Calculated properties

LaMg6Al2 (P4/mmm, #123) was studied in PBEsol, where its volume equals 23 Å³ per atom.